[r²SCAN+rVV10 on rev-vdW-DF2 geometries] bare Au(111), ordered monolayer of the phosphonic acid C10H6F17O3P (R-PO(OH)2 → RPO3H* + ½ H2, R = 1H,1H,2H,2H-perfluorodecyl) (remark: not checked against measurements; without the herringbone reconstruction; a small difference, which magnifies errors): reaction energy per additional molecule as coverage goes from 2.29 to 2.75 nm⁻² (negative if favourable) = -1.6 eV, reaction energy per additional molecule as coverage goes from 2.75 to 3.43 nm⁻² (negative if favourable) = -1.6 eV
[HSE06 hybrid DFT] InGaZnO4 (P2/m), (Mg(Zn)–V(Zn)) defect complex, Ga and Zn ordered in rows, charge -1, spin 1/2, about C1 symmetry, nucleus: In with 6 O at 2.09 to 2.24 Å, 4.73 Å from the atom with the most spin (remark: this charge is never the stable one; the isotropic part lacks core polarization): ¹¹⁵In isotropic hyperfine constant = -15.4 MHz, anisotropic ¹¹⁵In hyperfine interaction constant b (A∥ = a + 2b) = 0.61 MHz
[transition-state theory on r²SCAN+rVV10] bare Ru(0001), reaction HfCl4 → HfCl3* + Cl* at a full inhibitor layer of 2,2,6,6-tetramethyl-3,5-heptanedione (enol) (bound by Hthd → C11H19O2* + ½ H2; 1.9 per nm²), 1.57 nm² cell, gas at 10 Pa (remark: not checked against measurements; a higher saddle may lie on the way; other bonds change too; the inhibitors move aside, over an unknown barrier; with estimated vibrations): log10 of the net turnover frequency in s⁻¹ at 150 °C, neglecting competing reactions = 4.2, log10 of the net turnover frequency in s⁻¹ at 250 °C, neglecting competing reactions = 4.1, log10 of the net turnover frequency in s⁻¹ at 350 °C, neglecting competing reactions = 4.1
[r²SCAN ΔSCF on r²SCAN+rVV10 geometries] a-Si3N4 with 4.3 NH2/nm² and 4.3 NH/nm², F atom (bonded to Si of the surface) of reacted NF3 (split into N2 (with N from the slab, with no bond to the surface), 2 × F (on Si) and HF (with H from the slab, with no bond to the surface)), surface coverage 0.86 nm⁻² (remark: not checked against measurements; one small patch, and a learned potential made the glass; the surface is metastable, as it has a lower form; other products may be lower): ΔBE(F 1s) vs. F bonded to N in NF3(g) = -4.78 eV, ΔBE_initial(F 1s) vs. F bonded to N in NF3(g) = -3.51 eV, screening term in ΔEB(F 1s) relative to N-bound F in NF3(g) = -1.27 eV
[PBEsol on HSE06 geometries] Si, (Pd(Si)–H(i)) defect complex, defect charge 0, electron spin 1/2, point symmetry ~C1: N↑ − N↓ summed over all H atoms = 0.02 electrons, N↑ − N↓ summed over all Pd atoms = 0.15 electrons, N↑ − N↓ summed over all Si atoms = 0.82 electrons
[r²SCAN+rVV10] free-standing (010) slab of polar orthorhombic (Pca21) Hf0.5Zr0.5O2 with 6 cation layers, [001] polar axis, Hf and Zr on alternating atomic planes, NH3 adsorbed on both surfaces at 1 per 27 Å² each (remark: not checked against measurements; sensitive to the arrangement of H): absolute value of the vacuum-level discontinuity across the film = 0.00 eV, change in ionization potential relative to the bare film (from the bulk VBM, averaged over both surfaces) = -2.06 eV
[DFT-LDA] polar orthorhombic (Pca21) Hf0.5Zr0.5O2, stress-free, one quasi-random Hf16Zr16O64 cell, lowest unconstrained path found for polarization reversal in 32 formula units (remark: not checked against measurements): polarization reversal barrier = 55.9 meV per formula unit
[scalar-relativistic r²SCAN] free pair of neutral zirconium and mercury atoms, lowest state identified, spin-unrestricted SCF: number of spin-up minus spin-down electrons with the atoms 2.6 Å apart = 4, number of spin-up minus spin-down electrons with the atoms 2.8 Å apart = 4
[transition-state theory on optB88-vdW//r²SCAN+rVV10] amorphous SiO2 with 4.1 OH/nm², reaction O-H* + Zr(NMe2)4 → O-Zr(NMe2)3* + HNMe2 (with further changes of bonds; Zr(NMe2)4 = tetrakis(dimethylamido)zirconium), surface cell area 1.45 nm², p = 10 Pa (remark: not checked against measurements; an upper limit; one patch of a glass that a learned potential made; other bonds change too; the slab has a lower form): Arrhenius activation energy for product desorption into the gas phase at 250 °C = 1.15 eV, log10 of the desorption rate constant of the gaseous product in s⁻¹ at 250 °C = 6.3
[optB88-vdW//rev-vdW-DF2] CH3C(CH)OH adsorbed on Ru/Si-terminated CsCl-type RuSi(110) (remark: the same calculation in rev-vdW-DF2 missed its lab check): ΔE_form with CH4, H2O and H2 gases as the energy reference = 3.05 eV
[r²SCAN-D4//ωB97X-D3(BJ)] electron ionization of gaseous NH with loss of a neutral hydrogen atom to leave N⁺ + 2e⁻ (remark: not checked against measurements): thermodynamic threshold energy at 0 K = 18.22 eV
[ωB97M-V//ωB97X-D3(BJ)] reactant complex of the gas-phase abstraction Ir(EtCp)(chd) + H → Ir(cyclo[C(CHCH3)CHCHCHCH])(chd) + H2, doublet; chd: 1,3-cyclohexadiene (remark: not checked against measurements): enthalpy at 298 K with respect to the infinitely separated reactants = 0.9 kJ mol⁻¹
[rev-vdW-DF2//r²SCAN+rVV10] pristine TiN(100), inhibitor layer of acetylacetone (enol) (bound by Hacac → C5H7O2* + ½ H2), simulation cell cross-section 1.78 nm² (remark: r2SCAN+rVV10 missed its lab check on layers' densities and losses; its electronic state is in doubt): coverage-dependent reaction energy per added molecule (0 to 0.6 molecules per nm²) = -1.87 eV, coverage-dependent reaction energy per added molecule (0.6 to 1.1 molecules per nm²) = -2.01 eV, coverage-dependent reaction energy per added molecule (1.1 to 1.7 molecules per nm²) = -2.09 eV, coverage-dependent reaction energy per added molecule (1.7 to 2.2 molecules per nm²) = -2.08 eV, coverage-dependent reaction energy per added molecule (2.2 to 2.8 molecules per nm²) = -1.99 eV, coverage-dependent reaction energy per added molecule (2.8 to 3.4 molecules per nm²) = -1.48 eV
[PBEsol + Landauer transport] (31-42) twin boundary of TaN with the WC structure (remark: the same calculation in r2SCAN missed its lab check on pure metals' clean boundaries; a lower structure may exist; sensitive to the cell, as the crystal has few channels): resistance-area product = 58.5 fΩ m², mean electron reflection probability = 71.7 %, conductance per area from the Landauer formula = 0.01226 ×10¹⁵ S/m²
[PBE0-D3(BJ)] the gas-phase reaction Bi(NHMe)3 → BiH(NHMe)2 + HN=CH2 (remark: not checked against measurements): enthalpy change of the reaction at 298 K = 115.5 kJ mol⁻¹, molar reaction entropy Δ_rS_m at 298 K and 1 bar = 163 J/(mol K)
[r2SCAN meta-GGA] amorphous In-Ga-Zn-O (In:Ga:Zn = 2:1:1), O atom (bonded to 3 In and 1 Ga; 3.45 Å from the defect) at an O vacancy holding two H (charge +2; as one H on metal and a hydroxyl; the missing O was bonded to 2 In and 2 Zn; nearest metals Zn at 1.9 Å, In at 2.2 Å, In at 2.2 Å, Zn at 2.6 Å and Zn at 3.5 Å) (remark: such values missed their lab check; a learned potential made the glass): ¹⁷O NMR quadrupolar coupling parameter C_Q = -3.15 MHz, η (EFG) = 0.14
[rev-vdW-DF2] unmodified HfO2(001) in the monoclinic phase, ordered monolayer of the phosphonic acid C11H25O3P (R-PO(OH)2 → RPO3H* + H*, R = undecyl, H* on a surface anion), packing density 3.79 molecules/nm², 1 per supercell (remark: includes a rearrangement of the surface): number of gauche dihedrals in the tail chains = 0 per cell, average number of bonds to the surface = 3 per molecule, average O–Hf bond length (molecule–surface) = 2.28 Å
[r²SCAN+rVV10] 5-atom platinum nucleus on the clean TaC(100) surface, most stable cluster geometry obtained, surface reaction not included (remark: this method missed its lab check; a larger cell may hold a lower, longer shape): Eb = [n E_adatom/slab − E_cluster/slab − (n − 1) E_slab]/n = 0.58 eV, energy to remove one atom from the cluster as an isolated adatom = 0.84 eV, energy per atom above the bulk-metal reference = 0.46 eV, Eb = (E_slab + n E_atom − E_cluster/slab)/n = 5.65 eV, fragmentation energy into adsorbed clusters of 3 and 2 atoms = 0.79 eV
[PBE0-D3(BJ)/SMD//B3LYP-D4 with 12 explicit outer waters] ligand exchange between [SiO(H2SiO4)(OH)2]²⁻ and H4SiO4 in water (yielding [SiO(H2SiO4)(H3SiO4)(OH)]²⁻ + H2O), ligand, in any protonation state: silicate (remark: not checked against measurements, and ωB97M-V/SMD's mean absolute error on binding constants is 1.8 log units): log Keq at 25 °C = 5.2
[rev-vdW-DF2] amidine formation on Cu(111) via Me-amd(ad) + H2O(ad) → HMe-amd(ad) + OH(ad), HMe-amd: N,N'-dimethylacetamidine, Me-amd: N,N'-dimethylacetamidinate (remark: not checked against measurements): ΔEr (each adsorbed species calculated separately) = -0.01 eV
[PBEsol on r²SCAN+rVV10 geometries] ferroelectric Pca2_1 Hf0.5Zr0.5O2(001) film sandwiched between Mo(110) electrodes under short-circuit conditions, 8 cation planes thick, ordered alloy, bcc Mo strained to fit the film, abrupt single-domain model, polarization counted from cubic fluorite, with Ti in place of all the outermost cations at its top interface, polarized toward the top interface (remark: the same calculation in HSE06 missed its lab check): n-type Schottky barrier with polarisation pointing away from the interface = 1.51 eV, EC − EF at the interface that the polarisation points towards = 1.70 eV, φBp at the interface where P points from the electrode into the film = 2.55 eV, p-type Schottky barrier with polarisation pointing towards the interface = 2.35 eV
[r2SCAN meta-GGA] SrPdGa3 (Cmcm), r2SCAN-relaxed structure, c < a < b: average carrier speed at the Fermi level = 7.25 ×10⁵ m/s
[LAK on r²SCAN geometries] amorphous In-Ga-Zn-O (In:Ga:Zn = 1:2:1), O atom (bonded to 1 In, 1 Ga and 1 Zn; 2.75 Å from the defect) at interstitial H (charge +1; as a hydroxyl; nearest metals Zn at 2.4 Å, Ga at 2.4 Å, In at 2.4 Å, Ga at 2.8 Å and In at 2.8 Å) (remark: such values missed their lab check; a learned potential made the glass): ¹⁷O NMR quadrupolar coupling parameter C_Q = 5.19 MHz
[DD-r²SCAN] monoclinic ZrO2 (P21/c), Co(Zr), spin state with total moment 4 μB for defect charge -1 and 3 μB for defect charge -2 (remark: the host also self-traps holes; such values missed their lab check): vertical emission energy for radiative capture of a hole by the defect in charge state -2 = 1.43 eV, E_abs for hole photoemission to the valence band from q = -1 (vertical) = 3.48 eV